Computed values

HfZnP2 (P3m1, No. 156) by r2SCAN → crystallographic density Dx 6.54 g/cm^3, decomposition energy (negative if stable) 110 meV per atom, cohesive energy per atom 4.43 eV/atom, electronic density of states at the Fermi level N(EF) 0.07 per eV per atom
Ba9Sn11O30 (P1, No. 1) by r2SCAN → crystallographic density Dx 7.12 g/cm^3, decomposition energy (negative if stable) 27 meV per atom, cohesive energy per atom 5.15 eV/atom
EuB2O4 (P21/c, No. 14) by r2SCAN → crystallographic density Dx 5.60 g/cm^3, decomposition energy (negative if stable) -1 meV per atom, cohesive energy per atom 6.58 eV/atom; vs measured: EuB2O4 (Pbcn): density = 4.61 g/cm³
MoReN (P63mc, No. 186) by r2SCAN → crystallographic density Dx 14.08 g/cm^3, decomposition energy (negative if stable) 91 meV per atom, cohesive energy per atom 6.27 eV/atom, electronic density of states at the Fermi level N(EF) 0.27 per eV per atom
BaTiTeO6 (P-31c) by r2SCAN → crystallographic density Dx 4.99 g/cm^3, decomposition energy (negative if stable) -47 meV per atom, cohesive energy per atom 5.34 eV/atom
RbIn3As2Te2 (I-4m2) by r²SCAN+rVV10 → crystallographic density Dx 5.31 g/cm^3, cohesive energy per atom 3.09 eV/atom
K6PdPt(HSO3)2(SO3)2Cl4 (P1, No. 1) by r2SCAN → crystallographic density Dx 3.00 g/cm^3, decomposition energy (negative if stable) 60 meV per atom, cohesive energy per atom 3.95 eV/atom
tetragonal TiIr by PBEsol → crystallographic density Dx 13.65 g/cm^3, decomposition energy (negative if stable) 17 meV per atom, electronic density of states at the Fermi level N(EF) 1.04 per eV per atom